Simulation summary

We ran RPBE on rescaled r²SCAN geometries on a freestanding 1.12 nm (110) film of cubic Mo in Im-3m, no. 229 (5 atomic layers, with 7.1 F atoms/nm² adsorbed in an ordered layer on the top face, 300 K, current along [1-1-1]) (remark: not checked against measurements) and found that its ballistic electrical conductance per unit width with a rigid -0.2 eV shift of the Fermi level is 15.2 G₀/nm, its ballistic electrical conductance per unit width with a rigid -0.1 eV shift of the Fermi level is 15.5 G₀/nm, its ballistic electrical conductance per unit width with a rigid +0.1 eV shift of the Fermi level is 15.2 G₀/nm and its ballistic electrical conductance per unit width with a rigid +0.2 eV shift of the Fermi level is 16.0 G₀/nm. We ran LC-ωPBE-D3(BJ)/SMD//B3LYP-D4 on the aqueous cleavage of the In-N bond of InCl2(H2O)-NH2 (a cluster model of InN) by HBr (3 further explicit waters, etchant at 1 mol/L, its parts already together, a path on which the metal first binds the new group) (remark: this method missed its lab check; the vibrations don't confirm a saddle; includes the metal's uptake of water; the metal may hold too few waters) and found that its G$_{rel}$ of the 1st TS (forming In–Br bond, 25 °C, zero at separated reactants) is -25.7 kJ mol⁻¹. When Ni migration by the vacancy mechanism in Ti5Si3 in P63/mcm (on Ti's site, paired with a vacancy of Ti) is calculated with optB86b-vdW on r²SCAN geometries (remark: not checked against measurements; a lower electronic state may exist; activation energies built on it missed their lab check), the migration energy along [001] is 2.40 eV and the peak energy of the highest impurity–vacancy exchange step, measured from the most strongly bound impurity–vacancy pair is 1.68 eV. We ran HSE06 (partly with r²SCAN force constants) + T-matrix and Boltzmann transport on interstitial B in 4H-SiC in P63mc (4H polytype, charge +1, no free-carrier scattering, averaged over directions) (remark: the same calculation in r2SCAN missed its lab check on dopants that give free carriers; the defect's scattering is probably a little low; from a small supercell, whose images affect the defect strongly) and found that its n$_{defect}$ for a 10% reduction in κ$_L$ at 300 K is 9.5e+18 cm^-3 and its n$_{defect}$ for a 50% reduction in κ$_L$ at 300 K is 2.1e+20 cm^-3.